Compound; System; Functional; Remark; Segregation energy from the film's middle (negative if favorable) [eV per Dy]
a free-standing (-111) film of 6 cation layers cut from monoclinic (P21/c) HfO2; bare, doped with 2 Dy for Hf and 1 O vacancy per 44 Å² cell, dopants in the outermost cation layer; PBEsol on r²SCAN+rVV10 geometries; the same calculation in r2SCAN+rVV10 missed its lab check; -1.099